Calculated properties

According to r2SCAN+rVV10, the etch step (*O)SiF3 + HCl(g) → *OH + SiClF3(g) (HCl breaking the last Si-O back bond; once the site has reacted with 2 HF) on hydroxylated α-cristobalite SiO2(101) with 4.9 single silanols per nm² (surface area of 1.63 nm² per cell) has a length of the new O-H bond in the product of 0.98 Å.